Computed values

As measured, unstrained AuIn2 (Fm-3m) has a density of 10.3 g/cm³. r²SCAN predicts that the Au-In compound AuIn2 (Pnma, orthorhombic) (-0.8% (100) biaxial strain) has a unit-cell edge length a of 7.605 Å, a b lattice parameter of 4.141 Å, a cell parameter along the c axis of 8.549 Å, a mass per unit volume of 10.53 g/cm^3, a ⟨dNN⟩ of 2.806 Å and a smallest first-neighbour distance of indium of 2.741 Å.

r²SCAN predicts that the hafnium tantalum titanium oxide HfTa2TiO8 (P2/m, monoclinic) (at 7.5 GPa) has a unit-cell edge length a of 4.736 Å, a b lattice parameter of 3.072 Å, a cell parameter along the c axis of 9.421 Å, a mass per unit volume of 8.679 g/cm^3 and a ⟨dNN⟩ of 1.992 Å.